DFT results

| Compound | Space group | System | Theory | Result |
|---|---|---|---|---|
| TeZn | F-43m | point defect Co_Zn | DD-RSH-CAM | closest cobalt–tellurium distance, charge state 0 2.65 Å; displacement of Co from the lattice site in charge state 0 0.03 Å; closest cobalt–tellurium distance, charge state -1 2.59 Å; displacement of Co from the lattice site in charge state -1 0.12 Å |
| α-GeTe | - | point defect Co_Ge | r2SCAN+rVV10 | closest cobalt–tellurium distance, charge state 0 2.67 Å; displacement of Co from the lattice site in charge state 0 0.08 Å; closest cobalt–tellurium distance, charge state -1 2.64 Å; displacement of Co from the lattice site in charge state -1 0.04 Å; closest cobalt–germanium distance, charge state -3 2.25 Å; displacement of Co from the lattice site in charge state -3 3.09 Å |